We ran r2SCAN+rVV10 on a freestanding HfO2 membrane with (-111) faces and 5 cation layers, derived from the monoclinic P21/c polymorph (H2O coverage of 6 per 44 Å² on each side) (remark: not checked against measurements) and found that its average surface M–O_3c bond length is 2.11 Å, its average Bader charge on surface O atoms bonded to 3 cations is -1.31 e, its average surface M–O_4c bond length is 2.17 Å, its average Bader charge on surface O atoms bonded to 4 cations is -1.34 e, its average bond length d_avg between surface OH and its 1 coordinating cation is 2.14 Å and its mean Bader charge qB of surface OH ligands bound to 1 metal centre is -0.69 e. When a freestanding (001)-oriented ZrO2 thin film 6 cation layers thick, cut from the ferroelectric orthorhombic Pca2_1 phase (polarization along c, per 27 Å² cell: 3 H2O on each side, 1 H⁺ removed from the positive side and added to the negative side) is calculated with r2SCAN+rVV10 (remark: not checked against measurements), the average M–O_3c bond length on the negative polar face is 2.12 Å, the Bader charge averaged over O atoms bound to 3 cations on the face with negative polarization charge is -1.33 e, the d_avg(OH–cation) for 1-coordinate OH at the negative polar surface is 2.17 Å, the mean q_Bader of OH bound to 1 cation (P− surface) is -0.68 e, the average M–(μ_2-OH) bond length at the P− surface is 2.18 Å and the mean atoms-in-molecules (AIM) charge of OH shared by 2 cations on the negatively poled face is -0.68 e. When a (100)-oriented freestanding β-Ga2O3 (C2/m) film 6 cation layers thick (indices w.r.t. 12.2×3.0×5.8 Å cell, 2×1 in-plane repeat, clean) is calculated with r2SCAN+rVV10 (remark: not checked against measurements), the average surface M–O_3c bond length is 1.95 Å and the average Bader charge on surface O atoms bonded to 3 cations is -1.27 e. When a T-phase (P42/nmc) Hf0.5Zr0.5O2 (101) film with 5 layers of metal ions and vacuum on both sides (planes indexed in a 3.6 × 3.6 × 5.2 Å lattice, alternating hafnium and zirconium planes, oxygen adatoms bound as peroxide at 4 per 45 Å² on each face) is calculated with r2SCAN+rVV10 (remark: not checked against measurements; it may have no barrier to the lower form; only metastable), the ⟨dM–O⟩ for μ_3-O at the lower-E_vac surface is 2.08 Å, the average net charge from Bader partitioning for oxygen bonded to 3 cations at the surface with the lower vacuum energy level is -1.29 e, the ⟨dM–O⟩ for μ_4-O at the lower-E_vac surface is 2.21 Å, the average net charge from Bader partitioning for oxygen bonded to 4 cations at the surface with the lower vacuum energy level is -1.34 e, the mean bond length of peroxide O bound to 2 cations (at the face with the lower vacuum level) is 2.20 Å and the mean Bader charge of peroxide O bound to 2 cations (at the face with the lower vacuum level) is -0.64 e. When a (0001)-cut slab of B4 (wurtzite, P63mc) ZnO with 3 cationic layers and vacuum on both sides (bare, faces named by its polarization as cut) is calculated with r2SCAN+rVV10 (remark: not checked against measurements; the film left that phase as it relaxed, and what it became depends on the search), the average metal–oxygen bond distance for O bonded to 3 cations at the positively poled surface is 1.87 Å and the mean QTAIM charge of O with 3 nearest-neighbour cations at the polarisation's positive face is -1.26 e.